Computed values

crystal & case & method & remark & mean M–(μ_2-O) bond distance on the face with the lower vacuum energy level [Å] & average net charge from Bader partitioning for oxygen bonded to 2 cations at the surface with the lower vacuum energy level [e] & mean M–(μ_4-O) bond distance on the face with the lower vacuum energy level [Å] & average net charge from Bader partitioning for oxygen bonded to 4 cations at the surface with the lower vacuum energy level [e] & ⟨d(OH–cation)⟩ for OH shared by 2 cations (lower-vacuum-level surface) [Å] & average Bader charge of OH bridging 2 cations on the termination with the lower vacuum level [e] \\
\hline
free-standing (001) slab of tetragonal (P42/nmc) ZrO2 with 2 cation layers & indexed in a 3.6 × 3.6 × 5.2 Å basis, double-sided H2O adsorption, 2 per side per 26 Å² cell & r2SCAN+rVV10 & not checked against measurements; it may have no barrier to the lower form; sensitive to the arrangement of H; only metastable & 2.06 & -1.29 & 2.21 & -1.34 & 2.25 & -0.70 \\